DFT results

At the harmonic transition-state theory on optB88-vdW//rev-vdW-DF2 level, the step HCOOH* + F* → HCOO* + HF* on Ir(211) with a preadsorbed F coverage of 12.8 nm⁻² (1.09 nm² surface supercell) (remark: the same calculation in rev-vdW-DF2 missed its lab check on clean surfaces' barriers; the layer rearranges into a higher form than its reference, and a lower one may exist) shows a log10 of the forward rate constant in site⁻¹ s⁻¹ at 200 °C and unit coverages of 2.5, a log10 of the forward rate constant in site⁻¹ s⁻¹ at 300 °C and unit coverages of 4.4 and a log10 of the forward rate constant in site⁻¹ s⁻¹ at 400 °C and unit coverages of 5.7.